Computed values

LDA gives yttrium tantalum niobium oxide (Y₂TaNbO₈) (C2) a direction-averaged hole mass mh (harmonic mean) of 1.787 m_e, a Γ-point frequency of the computational cell's topmost phonon branch of 810.2 cm⁻¹ and a ΔH_mix relative to YTaO₄ (C2/c) and YNbO₄ (C2/c) of 0.028 meV/atom.
LDA predicts that hafnium platinum sulfide (HfPt₃S₈) (P3̄m1) (remark: doubtful: the gap is so narrow that the bands may be inverted) has a direction-averaged hole mass mh (harmonic mean) of 1.215 m_e.
GGA-PBEsol gives strontium plumbate (R3̄) (remark: doubtful) a direction-averaged hole mass mh (harmonic mean) of 2.081 m_e.
mBEEF predicts that mercury scandium selenide (HgSc₂Se₄) (P4̄2m) has a direction-averaged hole mass mh (harmonic mean) of 1.539 m_e.
PBEsol+D3(BJ) predicts that SnMg₂SiN₄ (I4̄2m) has a direction-averaged hole mass mh (harmonic mean) of 1.353 m_e.
MN15-L predicts that CaAl2S4 (Cccm) (remark: doubtful) has a direction-averaged hole mass mh (harmonic mean) of 0.837 m_e.
AM05 gives PdRb₂F₂Cl₂ (Pmm2) (remark: doubtful) a direction-averaged hole mass mh (harmonic mean) of 2.333 m_e.
HSE gives BaTaN3 (Cmcm) a direction-averaged hole mass mh (harmonic mean) of 0.761 m_e and a Γ-point frequency of the computational cell's topmost phonon branch of 1191 cm⁻¹.
GGA-PBEsol gives lithium lanthanum telluride (LiLaTe₂) (R3̄m) a direction-averaged hole mass mh (harmonic mean) of 0.593 m_e, a Hill-averaged shear modulus GH of 17.07 GPa, an aggregate Young's modulus Y (VRH) of 43.84 GPa, a C11 of 62.80 GPa and a C12 of 21.91 GPa.
HSE gives SrB₂ZrS₃O₃ (P1) (remark: doubtful) a direction-averaged hole mass mh (harmonic mean) of 3.242 m_e.
vdW-DF-cx gives ordered Sc₀.₄In₀.₆N (Imm2) a direction-averaged hole mass mh (harmonic mean) of 0.697 m_e.
r²SCAN predicts that Li4GaBr5 (I4/m) has a direction-averaged hole mass mh (harmonic mean) of 0.477 m_e.
r²SCAN predicts that Al₂Be₂Si₂P₃N₃ (P1) (remark: doubtful) has a direction-averaged hole mass mh (harmonic mean) of 0.721 m_e.
optB86b-vdW predicts that Cd₄Mg₂SeSTe₄ (Cm) has a direction-averaged hole mass mh (harmonic mean) of 0.215 m_e.
GGA-PBEsol gives Pb₂Cd₂S₃Te (R3m) a direction-averaged hole mass mh (harmonic mean) of 0.334 m_e.
GGA-PBEsol gives silver copper titanium sulfide (Ag₂Cu₂TiS₄) (I4̄2m) a direction-averaged hole mass mh (harmonic mean) of 1.037 m_e, a Hill-averaged shear modulus GH of 26.89 GPa, an aggregate Young's modulus Y (VRH) of 71.88 GPa, a C11 of 114.3 GPa and a C12 of 46.60 GPa.
r2SCAN+D3(BJ)-ATM gives PtSrSO₆ (P312) a direction-averaged hole mass mh (harmonic mean) of 3.456 m_e.
GGA-PBEsol predicts that YNaSeTe (R3m) (remark: doubtful: two programs disagree under PBEsol) has a direction-averaged hole mass mh (harmonic mean) of 0.363 m_e.
r²SCAN predicts that Na₂SrSiTe₄ (I4̄2m) has a direction-averaged hole mass mh (harmonic mean) of 0.721 m_e.
r²SCAN predicts that scandium arsenate (Cmmm) has a direction-averaged hole mass mh (harmonic mean) of 1.806 m_e.
r²SCAN gives Ba6Cu2AuBi3 (Immm) a direction-averaged hole mass mh (harmonic mean) of 0.335 m_e.
r2SCAN+D4 gives BiSb3Te6 (Pm) a direction-averaged hole mass mh (harmonic mean) of 0.132 m_e and a ΔH_mix relative to Sb₂Te₃ (R3̄m) and Bi₂Te₃ (R3̄m) of 1.675 meV/atom.
LDA gives Si₃GeS₄Se₄ (P1) (remark: doubtful) a direction-averaged hole mass mh (harmonic mean) of 1.378 m_e.
GGA-PBEsol predicts that scandium indium nitride (Sc₄In₃N₇) (R3m) has a direction-averaged hole mass mh (harmonic mean) of 0.409 m_e.
GGA-PBEsol gives B₂NP (P4̄m2) a direction-averaged hole mass mh (harmonic mean) of 0.299 m_e, a Hill-averaged shear modulus GH of 211.0 GPa, an aggregate Young's modulus Y (VRH) of 488.1 GPa, a C11 of 522.1 GPa and a C12 of 54.90 GPa.
GGA-PBEsol gives magnesium cadmium zinc sulfide (Mg₂CdZnS₄) (R3m) a direction-averaged hole mass mh (harmonic mean) of 0.545 m_e, a Hill-averaged shear modulus GH of 20.01 GPa, an aggregate Young's modulus Y (VRH) of 54.22 GPa, a C11 of 94.77 GPa and a C12 of 47.44 GPa.
GGA-PBEsol gives potassium thallium tin bromide (KTlSn₂Br₆) (R3) a direction-averaged hole mass mh (harmonic mean) of 0.228 m_e, a Hill-averaged shear modulus GH of 4.30 GPa, an aggregate Young's modulus Y (VRH) of 11.99 GPa, a Γ-point frequency of the computational cell's topmost phonon branch of 149.2 cm⁻¹, a ΔH_mix relative to TlSnBr₃ (R3c) and KSnBr₃ (R3c) of -0.094 meV/atom and a ν_VRH of 0.394.
LAK gives MoSiGe (P3₂12) (remark: doubtful: the gap is so narrow that the bands may be inverted) a direction-averaged hole mass mh (harmonic mean) of 0.534 m_e.
GGA-PBEsol gives ordered Ge₀.₃Si₀.₇ (R3m) a direction-averaged hole mass mh (harmonic mean) of 0.178 m_e, a Hill-averaged shear modulus GH of 58.78 GPa, an aggregate Young's modulus Y (VRH) of 143.7 GPa, a C11 of 172.9 GPa and a C12 of 48.30 GPa.
TASK predicts that TaAg₂AsO₆ (P1̄) (remark: doubtful) has a direction-averaged hole mass mh (harmonic mean) of 2.996 m_e.
LDA gives calcium bismuth oxide (Ca₂Bi₂O₇) (C2/m) (remark: doubtful) a direction-averaged hole mass mh (harmonic mean) of 2.422 m_e.
r²SCAN gives Ge4MgSSe4 (R3m) a direction-averaged hole mass mh (harmonic mean) of 0.453 m_e, a C11 of 70.33 GPa, a C12 of 56.53 GPa, a C13 of 13.07 GPa and a C33 of 23.61 GPa.